Calculated properties

With HSE06, we obtain for Lu2HgO4 (space group Fd-3m, No. 227) a calculated least direct gap of 2.50 eV and a calculated band gap with spin-orbit coupling of 2.43 eV.
Calculations on the (11-20) facet of La3Pd4 (space group R-3, No. 148) with r2SCAN yield a surface energy of 1.0 J/m2.
In the lab, Ni3P (I-4) shows a formation enthalpy of -50.2 kcal/mol (298 K). Calculations on Ni3P (space group I-4, No. 82) with r2SCAN yield a formation energy of -0.4 eV/atom.
Calculations on the (100) facet of CuHg2BSe4 (space group I-4, No. 82) with r2SCAN yield a surface energy of 0.3 J/m2.
With r2SCAN, we obtain for LaIrCu (space group Imma, No. 74) a density of 11.91 g/cm³, an energy above competing phases of 53 meV/atom, a cohesive energy of 5.48 eV/atom and a states at Fermi level of 0.43 per eV per atom.
Calculations on Pt2S3 (space group C2/m, No. 12) with r²SCAN+D4 yield a calculated band gap of 0.1 eV.
With r²SCAN+rVV10, we obtain for Hg2Cd2ZnTe5 (space group Cm, No. 8) a density of 6.63 g/cm³, an energy above competing phases of 8 meV/atom and a cohesive energy of 2.19 eV/atom.
Calculations on the (511) surface of Cu13Ge2 (space group C2/m) with r2SCAN yield a surface energy of 1.3 J/m2.